| Compound | Symmetry | System | Method | Remark | Substitution energy E_sub [eV] |
|---|---|---|---|---|---|
| SrMg2Pd | Cmcm | Ba substituting for Sr, 1 in 8 | r2SCAN+SOC | doubtful: it includes the strain energy of another functional's geometry | 0.14 |
| A15 V3Pd | - | platinum-for-vanadium substitution, substituted fraction x = 1/24 | DFT-LDA | doubtful: it includes the strain energy of another functional's geometry | -1.02 |
| CdI2-type zirconium ditelluride | - | potassium-for-zirconium substitution, substituted fraction x = 1/9 | SevenNet-l3i5 (machine-learned potential) | doubtful: it includes the strain energy of another functional's geometry | 2.33 |
| zirconium tungstate (ZrW2O8) | Pmn21 | lanthanum-for-zirconium substitution, substituted fraction x = 1/4 | r2SCAN+rVV10 | - | 2.99 |
| Hf3Rh2CuGaAl2 | Cm | tin-for-aluminum substitution, substituted fraction x = 1/6 | r2SCAN meta-GGA | - | 0.59 |
| ThPbI6 | P-31c | chlorine-for-iodine substitution, substituted fraction x = 1/24 | SevenNet-0 (machine-learned potential) | - | -0.90 |
| rubidium chloride (RbCl) | R3m | selenium-for-chlorine substitution (site 2 of 2), substituted fraction x = 1/14 | r2SCAN+D4 | - | 3.44 |
| hafnium triselenide (HfSe3) | P21/m | ruthenium-for-hafnium substitution, substituted fraction x = 1/8 | HSE06 hybrid DFT | doubtful: it includes the strain energy of another functional's geometry | 4.39 |
| BaAl4O7 | C2/c | silicon-for-aluminum substitution (site 2 of 2), substituted fraction x = 1/8 | r2SCAN meta-GGA | - | 3.39 |
| Nb3S4 | P63/m | cobalt-for-niobium substitution, substituted fraction x = 1/12 | GGA-PBEsol | - | 2.32 |
| CsLaTe2 | R3m | S substituting for Te (site 1 of 2), 1 in 14 | BLYP | doubtful: it includes the strain energy of another functional's geometry | -0.61 |
| AlB2-type magnesium diboride | - | tin-for-magnesium substitution, substituted fraction x = 1/24 | DFT-LDA | doubtful: it includes the strain energy of another functional's geometry | 2.10 |
| WAl4 | Cm | tantalum-for-tungsten substitution (10-fold site), substituted fraction x = 1/6 | PET-OMat-S (machine-learned potential) | - | 0.12 |
| θ-Al2O3 | C2/m | Sc substituting for Al (6-fold site), 1 in 24 | PET-MAD-S 1.6 (machine-learned potential) | - | -0.92 |
| TiPt2S2Se4 | P-3m1 | iodine-for-selenium substitution (site 1 of 2), substituted fraction x = 1/16 | HSE06+D3(BJ) | doubtful: it includes the strain energy of another functional's geometry | 0.77 |
| KBa3Ru2O9 | P-3m1 | carbon-for-oxygen substitution (5-fold site), substituted fraction x = 1/18 | r2SCAN meta-GGA | not the ground state | 4.89 |
| LaCu7O12 | Im-3 | Cd substituting for Cu (6-fold site), 1 in 14 | r2SCAN meta-GGA | - | 0.00 |
| CoI2O6 | P21 | phosphorus-for-oxygen substitution (site 1 of 6), substituted fraction x = 1/24 | r2SCAN+rVV10 | doubtful: it includes the strain energy of another functional's geometry | 4.30 |
| TaSn3S4Se4 | P2/m | bromine-for-selenium substitution (next to 3 Sn), substituted fraction x = 1/8 | rVV10 | - | -0.74 |
| defect chalcopyrite HgAl2S4 | - | zinc-for-aluminum substitution (site 2 of 2), substituted fraction x = 1/16 | PBEsol+D3(BJ) | doubtful: it includes the strain energy of another functional's geometry | 2.81 |
| Ra2CuPoO6 | Fm-3m | bromine-for-polonium substitution, substituted fraction x = 1/4 | BEEF-vdW | doubtful: it includes the strain energy of another functional's geometry | 4.22 |
| ordered Hf0.75Ti0.25O2 | Pm | lanthanum-for-hafnium substitution (site 3 of 3), substituted fraction x = 1/12 | WC | doubtful: it includes the strain energy of another functional's geometry | 4.03 |
| silver aluminate (AgAlO2) | Pna21 | niobium-for-aluminum substitution, substituted fraction x = 1/8 | PET-MAD-S 1.6+D3(BJ) (machine-learned potential) | - | 2.57 |
| ordered Cd0.25Zn0.75O | I-42m | antimony-for-cadmium substitution, substituted fraction x = 1/4 | r2SCAN+SOC | - | 2.02 |